| Compound | Symmetry | System | Method | Remark | Result |
|---|---|---|---|---|---|
| sodium gallium germanide Na5GaGe2 | P21/m, no. 11 | (001) surface | r2SCAN | on (001), C next to Na, H to Ge and Na | CH4 dissociation barrier relative to the adsorbed molecule at the r2SCAN level 1.67 eV; r2SCAN E_act for surface dissociation of CH4 (gas-phase initial state) 1.577 eV; r2SCAN TS energy for CH4 dissociation relative to the gas-phase molecule and clean surface 1.58 eV |
| β-Ga2Se3 | Cc, no. 9 | - | DD-RSH-CAM with spin-orbit coupling | - | computed DD-RSH-CAM direct–fundamental gap difference E_g,dir − E_g 0.00 eV |
| zirconium nickel nitride Zr6Ni2N | C2/m, no. 12 | - | PBEsol | - | elastic shear modulus 54 GPa; E-modulus 142 GPa |
| Mo-Ru-Al compound MoRu4Al3 | P4/mmm, no. 123 | - | r2SCAN | - | elastic shear modulus 124 GPa; E-modulus 319 GPa |
| AgSc7Hf16N16 | Fmmm | - | PBEsol | - | mass per unit volume 10.55 g/cm³; energy relative to the most stable decomposition products 184 meV atom⁻¹; density of states at the Fermi level 0.45 per eV per atom |
| BCsF4 | Pnma, no. 62 | - | HSE06 | - | computed smallest direct gap 10.26 eV |
| lead chromium sulfide Pb15CrS48 | Cm, no. 8 | - | r2SCAN+rVV10 | - | formation energy -0.26 eV per atom |
| Cu2BeSiTe4 | I-4 | neutral Te vacancy, Te-rich | r2SCAN+rVV10 | - | energy of formation 2.75 eV |